First-principles data

r²SCAN+rVV10 gives the etch step (*O)3SiF + MeOH(g) → (*O)2SiF(OCH3) + *OH (MeOH breaking the Si-O back bond) on OH-terminated amorphous SiO2 (4.1 OH nm⁻²) (attack on the 1.63 Å bond of the Si with pre-reaction bonds to F (1.58 Å) and O (1.60, 1.61, 1.63 Å), in a cell of 1.45 nm²) (remark: one patch of a glass that a learned potential made; one site of one small amorphous model; the reference surface relaxed to a lower form; the surface is metastable, as it has a lower form) a Si-O distance at the transition state (a bond that the reaction forms) of 1.82 Å, a O-H distance at the transition state (a bond that the reaction forms) of 1.12 Å, a scissile O–H bond length in the transition structure of 1.32 Å, a scissile Si–O bond length in the transition structure of 1.84 Å and a ν_imag(TS) (lower bound) of 759 cm^-1.

r²SCAN+rVV10 predicts that the etch step (*Si)2SiF2 + H2O(g) → (*Si)SiF2(OH) + *SiH (H2O breaking the Si-Si back bond; once the site has reacted with 1 HF) on Si(100)-(2×1), with one H on each dimer atom (1.18 nm² cell) has a silicon-oxygen distance in the transition-state geometry, for the bond that forms of 1.79 Å, a silicon-hydrogen distance in the transition-state geometry, for the bond that forms of 2.11 Å, an O-H separation at the saddle point (bond broken in the reaction) of 1.02 Å, a Si–Si distance at the saddle point, bond broken by the reaction of 3.24 Å and a lower bound on ν‡, the imaginary frequency at the saddle point of 174 cm^-1.